Computed values

unmodified copper (110), ordered monolayer of the carboxylic acid C19H38O2 (R-COOH → RCOO* + ½ H2, R = octadecyl), areal density 3.72 nm⁻², 1-molecule supercell | optB88-vdW on rev-vdW-DF2 geometries (remark: this kind of calculation missed its lab check; such changes were mostly too negative; noisy by about 0.05 eV; a thicker slab binds a little more weakly) | change in work function on coating -0.28 eV
unmodified platinum (111), ordered monolayer of the sulfonic acid C12H26O3S (R-SO3H → RSO3* + ½ H2, R = dodecyl), areal density 3.75 nm⁻², 1-molecule supercell | optB88-vdW on rev-vdW-DF2 geometries (remark: this kind of calculation missed its lab check; such changes were mostly too negative; noisy by about 0.05 eV) | change in work function on coating -0.20 eV